1. gas-phase reaction GaMe2Et → GaHMe2 + C2H4: transition-state theory on ωB97M-V//PBE0-D3(BJ) (remark: not checked against measurements) log10 of the high-pressure rate constant in s⁻¹ (200 °C) -4.7, log10 of the high-pressure rate constant in s⁻¹ (300 °C) -1.7, log10 of the high-pressure rate constant in s⁻¹ (400 °C) 0.5
2. amorphous InGaZnO4, H atom (neighbours Zn at 1.67 Å (which has 3 O), Ga at 2.07 Å (5 O), In at 2.26 Å (4 O); nearest O at 2.46 and 2.69 Å) at an O vacancy holding one H (charge -1; as H on metal; the missing O was bonded to 2 In, 1 Ga and 1 Zn; nearest metals Zn at 1.6 Å, Ga at 2.2 Å, In at 2.4 Å, Ga at 3.1 Å and In at 3.3 Å): DFT-r2SCAN (remark: such values missed their lab check, which had only other elements; a learned potential made the glass; metals trap two of the electrons, and in HSE06 such forms are almost never as stable as charge +1) quadrupole coupling C_Q of ²H 0.051 MHz, field-gradient asymmetry η 0.45
3. gaseous CuMe2, name: dimethylcopper: ωB97M-V//ωB97X-D3(BJ) (remark: not checked against measurements; the double hybrid and the other functionals disagree) vertical electron affinity 1.31 eV, adiabatic electron affinity 2.27 eV, anion vertical detachment energy 2.49 eV
4. tantalum metal in Im-3m, no. 229, freestanding 3.98-nm-thick (110)-oriented thin film, 17-monolayer film, J ∥ [1-1-1], 300 K: PBEsol + non-self-consistent spin-orbit coupling on rescaled r2SCAN geometries (remark: not checked against measurements) ballistic conductance per width 72.7 G₀/nm, ballistic conductance per cross-sectional area 1.43 ×10¹⁵ S/m², ratio to the bulk's ballistic conductance per area 0.787, ratio to the bulk's conductivity (at the same constant relaxation time) 0.646